{"formula": "Ir₂RhMgSc₄", "sg": "R3̄m, no. 166", "xc": "r²SCAN", "Im ε_inter at ħω = 3 eV": 8.9, "Im ε_inter at ħω = 5 eV": 12}
{"formula": "In₄Mg₅", "sg": "I4/mmm, no. 139", "xc": "r²SCAN", "Im ε_inter at ħω = 0.5 eV": 166, "Im ε_inter at ħω = 0.75 eV": 87, "Im ε_inter at ħω = 1 eV": 55, "Im ε_inter at ħω = 1.25 eV": 48, "Im ε_inter at ħω = 1.5 eV": 48, "Im ε_inter at ħω = 2 eV": 18}
{"formula": "In₃Ba", "sg": "P6₃/mmc, no. 194", "xc": "r²SCAN", "Im ε_inter at ħω = 0.5 eV": 62, "Im ε_inter at ħω = 0.75 eV": 44, "Im ε_inter at ħω = 1 eV": 32, "Im ε_inter at ħω = 1.25 eV": 25, "Im ε_inter at ħω = 1.5 eV": 26, "Im ε_inter at ħω = 2 eV": 13}
{"formula": "FeCo4", "sg": "R-3m", "xc": "r²SCAN", "Im ε_inter at ħω = 3 eV": 18, "Im ε_inter at ħω = 5 eV": 4.5}
{"formula": "Au₄LaSr₃", "sg": "Im3̄m, no. 229", "xc": "r²SCAN", "Im ε_inter at ħω = 3 eV": 4.7, "Im ε_inter at ħω = 5 eV": 5.6}
{"formula": "Sc3As2", "sg": "Pnma", "xc": "r²SCAN", "Im ε_inter at ħω = 0.5 eV": 37, "Im ε_inter at ħω = 0.75 eV": 19, "Im ε_inter at ħω = 1 eV": 16, "Im ε_inter at ħω = 1.25 eV": 12, "Im ε_inter at ħω = 1.5 eV": 12, "Im ε_inter at ħω = 2 eV": 7.5}
{"formula": "Y2NbPt4Ge3", "sg": "P-4m2", "xc": "r²SCAN", "Im ε_inter at ħω = 0.5 eV": 48, "Im ε_inter at ħω = 0.75 eV": 25, "Im ε_inter at ħω = 1 eV": 18, "Im ε_inter at ħω = 1.25 eV": 23, "Im ε_inter at ħω = 1.5 eV": 18, "Im ε_inter at ħω = 2 eV": 15}
{"formula": "Sn₂Pd₅La", "sg": "Immm, no. 71", "xc": "r²SCAN", "Im ε_inter at ħω = 0.5 eV": 80, "Im ε_inter at ħω = 0.75 eV": 45, "Im ε_inter at ħω = 1 eV": 37, "Im ε_inter at ħω = 1.25 eV": 29, "Im ε_inter at ħω = 1.5 eV": 22, "Im ε_inter at ħω = 2 eV": 18}
{"formula": "double perovskite OsMgSr₂O₆", "xc": "r²SCAN", "Im ε_inter at ħω = 0.5 eV": 2.2, "Im ε_inter at ħω = 0.75 eV": 0.42, "Im ε_inter at ħω = 1 eV": 0.07, "Im ε_inter at ħω = 1.25 eV": 0.00, "Im ε_inter at ħω = 1.5 eV": 0.00, "Im ε_inter at ħω = 2 eV": 0.09}
{"formula": "RhMnSi", "sg": "P6̄2m, no. 189", "xc": "r²SCAN", "Im ε_inter at ħω = 0.5 eV": 32, "Im ε_inter at ħω = 0.75 eV": 21, "Im ε_inter at ħω = 1 eV": 27, "Im ε_inter at ħω = 1.25 eV": 25, "Im ε_inter at ħω = 1.5 eV": 24, "Im ε_inter at ħω = 2 eV": 16}
{"formula": "In₆YCa₅", "sg": "Immm, no. 71", "xc": "r²SCAN", "Im ε_inter at ħω = 3 eV": 8.4, "Im ε_inter at ħω = 5 eV": 5.5}
{"formula": "Ag₂IrMg₂", "sg": "I4/mmm, no. 139", "xc": "r²SCAN", "Im ε_inter at ħω = 3 eV": 8.3, "Im ε_inter at ħω = 5 eV": 4.3}
{"formula": "CoMgScY", "sg": "P4mm, no. 99", "xc": "r²SCAN", "Im ε_inter at ħω = 3 eV": 9.6, "Im ε_inter at ħω = 5 eV": 6.6}
{"formula": "AlAuMn", "sg": "P4/mmm, no. 123", "xc": "r²SCAN", "Im ε_inter at ħω = 3 eV": 9.5, "Im ε_inter at ħω = 5 eV": 8.0}
{"formula": "Pd₂RhCaB", "sg": "P4/mmm, no. 123", "xc": "r²SCAN", "Im ε_inter at ħω = 3 eV": 9.6, "Im ε_inter at ħω = 5 eV": 4.3}
{"formula": "Ag5AuZn4", "sg": "C2/m", "xc": "r²SCAN", "Im ε_inter at ħω = 0.5 eV": 122, "Im ε_inter at ħω = 0.75 eV": 84, "Im ε_inter at ħω = 1 eV": 49, "Im ε_inter at ħω = 1.25 eV": 33, "Im ε_inter at ħω = 1.5 eV": 23, "Im ε_inter at ħω = 2 eV": 15}